compound; space group; system; theory; result
α-Al2O3; R-3c; Hf on Al's site next to La on Al's site, charge +1, atom: Hf with 6 O at 2.01 to 2.07 Å, part of the defect; r²SCAN; Bader charge of Hf (ground state) 2.61 e
cubic zirconium monocarbide; Fm-3m, #225; Hf atom occupying a Zr lattice site (Hf_Zr); r²SCAN; "Bader charge of Hf 2.05 e; magnetic moment of Hf 0 μB; relaxation volume -1.2 Å³; shortest Hf-C distance 2.34 Å"
HfO2(-111) (monoclinic, clean surface); -; "surface Hf atom (bonded to 6 O, and to O of the adsorbate; 1.4 Å below the adsorbate-free surface's top heavy atom) beside adsorbed atomic O, adsorbate coverage of 0.76 per nm²"; r2SCAN on r2SCAN+rVV10 geometries; "Bader charge of Hf (ground state) 2.63 e; Bader charge of Hf (with the core hole, counting its charge) 2.77 e"
HZO; Pc, #7; vacancy-La pair (V_O–La_Zr), polar orthorhombic phase, Hf and Zr in alternate (001) planes, charge +1, on the O site with 2 Zr at 2.04 to 2.16 Å and 1 Hf at 2.13 Å, atom: Hf with 6 O at 2.02 to 2.15 Å, 2.4 Å from the defect; r²SCAN; "Bader charge of Hf (ground state) 2.59 e; change in the Bader charge of Hf (from the perfect crystal) -0.07 e"